Simulation summary

Compound	Space group	System	Theory	WF [eV]
tetragonal Ge3 Nb1 Zr4	I4/mcm	(210) surface plane	DFT (r2SCAN)	3.9
CoCuIn2Sn4	C2/m	(001) surface, no spin	DFT (r2SCAN)	4.2
orthorhombic Co1 Ga2 Mg1	Pnma	(101) surface plane, no spin	DFT (r2SCAN)	3.4
tetragonal Co2 N1 Pt2	I4/mmm	(112) surface plane	DFT (r2SCAN)	5.2